compound; symmetry; system; theory; remark; result
Ni6FePt; Fm-3m; -; PBE; -; "mean density of states in a window of roughly ±0.4 eV centred on EF 1.135 states/eV per atom; electron spin polarization in an energy window around EF -57.18 %; maximum atom-resolved spin moment 2.946 μB"
Zr3O; P6322; neutral O interstitial, 24-atom cell; LDA; -; mean density of states in a window of roughly ±0.4 eV centred on EF 0.639 states/eV per atom
Ru4LaCe; F-43m; Ba-for-Ce substitution, sublattice concentration 1/4; PW91; -; mean density of states in a window of roughly ±0.4 eV centred on EF 1.415 states/eV per atom
Pt4Ir; I4/m; Ga-for-Pt substitution, with 6.25% gallium; PBE; -; mean density of states in a window of roughly ±0.4 eV centred on EF 1.289 states/eV per atom
CdI2-type platinum diselenide; -; neutral Se-on-Pt antisite, supercell of 27 atoms; PBE+D3(BJ); doubtful; mean density of states in a window of roughly ±0.4 eV centred on EF 0.329 states/eV per atom
ordered Sn0.125Ge0.875; Amm2; neutral Sn vacancy, supercell of 32 atoms; PBE; -; mean density of states in a window of roughly ±0.4 eV centred on EF 0.214 states/eV per atom
Ga3NaK; I4/mmm; -; PBE; -; mean density of states in a window of roughly ±0.4 eV centred on EF 0.187 states/eV per atom
SnCuLi2; F-43m; Ni-for-Cu substitution, with 25% nickel; rSCAN; doubtful; mean density of states in a window of roughly ±0.4 eV centred on EF 0.334 states/eV per atom
delta′-niobium nitride; P63/mmc; neutral N vacancy, supercell of 36 atoms; RPBE; -; mean density of states in a window of roughly ±0.4 eV centred on EF 0.290 states/eV per atom
C15 NbCr2; Fd-3m; neutral Nb-on-Cr antisite, 24-atom cell; LDA; doubtful: the average over energy may be far from the value at the Fermi level itself, and can even change the other way; mean density of states in a window of roughly ±0.4 eV centred on EF 0.987 states/eV per atom
SnPd2Li; Fm-3m; -; r2SCAN+SOC; -; mean density of states in a window of roughly ±0.4 eV centred on EF 0.398 states/eV per atom
ordered Ni2Ge0.5Si0.5; Pmn21; -; PBEsol; -; mean density of states in a window of roughly ±0.4 eV centred on EF 0.434 states/eV per atom
ordered Sn0.5Ge0.125Si0.375; R3m; Sb-for-Si substitution (next to 3 Ge and 1 Si), +1% biaxial strain in the (0001) plane, 1/12 doping; r2SCAN; doubtful; mean density of states in a window of roughly ±0.4 eV centred on EF 0.195 states/eV per atom
diniobium carbide (Nb2C); P-3m1; Ta-for-Nb substitution, sublattice concentration 1/18; PBE; -; mean density of states in a window of roughly ±0.4 eV centred on EF 0.488 states/eV per atom
molybdenum disilicide (MoSi2); Fmmm; Mn-for-Mo substitution, +0.75% biaxial strain in the (110) plane, 1/9 doping; LDA; -; "mean density of states in a window of roughly ±0.4 eV centred on EF 0.203 states/eV per atom; electron spin polarization in an energy window around EF 6.76 %; total magnetic moment per cell 0.345 μB; maximum atom-resolved spin moment 0.293 μB"
ZnLi7Si4; R3m; small pair separation; PBEsol; -; mean density of states in a window of roughly ±0.4 eV centred on EF 0.196 states/eV per atom